β-Si3N4, oxygen interstitial; HSE06 (remark: a lower state may be missing; a charge may not be stable; the carriers may be the host's own; a further charge may be stable; this method missed its lab check); highest stable charge: 2 e
wurtzite CdSe, hafnium replacing cadmium; DD-RSH-CAM (remark: a further charge may be stable); highest stable charge: 2 e; lowest stable charge: 0.00 e
cubic BAs in F-43m, Si on As's site; DD-RSH-CAM (remark: this method missed its lab check); highest stable charge: 0.00 e; lowest stable charge: -1 e
Al7 B1 N8 in Cm, monoclinic, carbon replacing nitrogen, ordered alloy, lattice site 2a, coordination shell B ×1, Al ×3 at avg. 1.83 Å; r²SCAN with HSE06 band edges (remark: a further charge may be stable; this method missed its lab check); highest stable charge: 3 e; lowest stable charge: -1 e
α-Ga2O3 in R-3c, Cu on Ga's site; r²SCAN with HSE06 band edges (remark: the carriers may be the host's own; a charge may not be stable; this method missed its lab check); highest stable charge: 2 e
monoclinic HfO2 in P21/c, monoclinic, hydrogen interstitial; r²SCAN with HSE06 band edges (remark: a lower state may be missing); highest stable charge: 1 e; lowest stable charge: -1 e
α-SnO, lanthanum replacing tin; HSE06 (remark: a further charge may be stable; this method missed its lab check); highest stable charge: 1 e; lowest stable charge: 0.00 e
α-GeSe in Pnma, orthorhombic, oxygen interstitial; HSE06 (remark: a lower state may be missing; a further charge may be stable; this method missed its lab check); highest stable charge: 0.00 e; lowest stable charge: -2 e
magnesium oxide MgO in Fm-3m, cubic, scandium replacing magnesium; HSE06 (remark: a further charge may be stable; this method missed its lab check); highest stable charge: 1 e; lowest stable charge: 0.00 e
free-standing 2H-phase MoTe2 monolayer with one Te atom replaced by SH; HSE06; highest stable charge: 1 e; lowest stable charge: -1 e
B-Nb2O5 in C2/c, monoclinic, phosphorus replacing niobium; HSE06 (remark: the carriers may be the host's own; a charge may not be stable); highest stable charge: 4 e
zinc blende InAs in F-43m, cubic, germanium replacing arsenic; HSE06 (remark: this method missed its lab check); highest stable charge: 0.00 e; lowest stable charge: -1 e
ZnTe in F-43m, Sb on Zn's site; HSE06 (remark: a charge may not be stable; a further charge may be stable); highest stable charge: 2 e; lowest stable charge: -2 e
bromellite (BeO), carbon replacing beryllium; DD-RSH-CAM; highest stable charge: 2 e; lowest stable charge: -4 e
rhombohedral Sb2Te3, fluorine interstitial; HSE06 (remark: a lower state may be missing; this method missed its lab check); highest stable charge: 0.00 e; lowest stable charge: -1 e
ordered Hf0.5Zr0.5O2 in P-1, triclinic, boron replacing oxygen, chemically ordered alloy, 2i lattice site, neighbour shell of 1 Hf, 2 Zr and 1 O with mean radius 2.20 Å; DD-RSH-CAM (remark: a further charge may be stable); highest stable charge: 5 e; lowest stable charge: -3 e